Simulation summary

compound	case	functional	remark	quadrupole coupling C_Q of ⁶⁷Zn [MHz]
InGaZnO4 (amorphous)	Zn atom (bonded to 4 O; 3.80 Å from the defect) at an O vacancy (charge 0; the missing O was bonded to 2 Ga and 1 Zn; nearest metals Ga at 1.6 Å, Ga at 1.6 Å, Zn at 2.0 Å, Zn at 3.8 Å and In at 3.8 Å)	LAK on r2SCAN geometries	such values missed their lab check; a learned potential made the glass	-24.5